Ti(SeO3)2 [Pa-3] by DD-RSH-CAM with spin-orbit coupling → calculated band gap 5.90 eV
tantalum disilicide [Cmcm, orthorhombic] by r²SCAN+rVV10 → density 8.86 g/cm³, cohesive energy 6.26 eV/atom, states at Fermi level 0.367 per eV per atom; vs measured: TaSi2 (C40, P6222): density = 9140 kg/m³
LaCdAsO [P4/nmm, tetragonal] by r2SCAN → magnetic moment 0.00 μB per atom
Hg3O [C2/c], temperature: 600, doping: 20 by r²SCAN with spin-orbit coupling → conductivity mass with 10²⁰ electrons per cm³ at 600 K 0.50 mₑ, peak power factor with electrons at 600 K for 10 fs 23.2 μW/(cm K²), peak power factor with electrons at 600 K for 10 fs along the best axis 33.3 μW/(cm K²), conductivity mass with 10²⁰ holes per cm³ at 600 K 0.65 mₑ, peak power factor with holes at 600 K for 10 fs 20.7 μW/(cm K²), peak power factor with holes at 600 K for 10 fs along the best axis 31.1 μW/(cm K²)
Pd3P [Pnma, orthorhombic] by r2SCAN → spin polarisation of the current, negative for the minority spin 0.0 %, lowest plasma frequency of any direction 3.61 eV, highest plasma frequency of any direction 3.89 eV, resistivity times mean free path 18.1 10⁻¹⁶ Ω m², resistivity times mean free path, along the best axis 17.3 10⁻¹⁶ Ω m², resistivity times mean free path, along the worst axis 19.9 10⁻¹⁶ Ω m²
Ga2UO6 [P-31m, trigonal] by r2SCAN → magnetic moment 0.00 μB per atom
ReAlSi [Ibam, orthorhombic] by r²SCAN+rVV10 → formation energy -0.49 eV per atom
Y2ON [R-3m, rhombohedral] by r2SCAN → phonon-limited resistivity at 300 K along the best direction in r2SCAN 14.21 μΩ cm, ratio of the highest to the lowest resistivity by direction in r2SCAN 1.16, phonon-limited resistivity at 77 K by Ziman's formula in r2SCAN 0.94 μΩ cm, rise of the phonon-limited resistivity with temperature at 300 K in r2SCAN 0.44 % per K, Drude lifetime of the electrons at 300 K in r2SCAN 9.7 fs, plasma energy in r2SCAN 5.83 eV